crystal, symmetry, functional, electron mobility (μe) in the PD [cm²/Vs], μp in the photodiode [cm²/Vs]
KSbP2S6, P2_1, AMSET (on HSE06's bands), 1.5, 4.4
Sr2LaSbO6, P2_1/c, AMSET (on r2SCAN's bands), 22.4, 1.6
Ra3Sr3Sb2N2, P6_3/mmc, AMSET (on HSE06's bands), 26.9, 45.0
Ca4Bi6O13, Amm2, AMSET (on r2SCAN's bands), 26.1, 5.3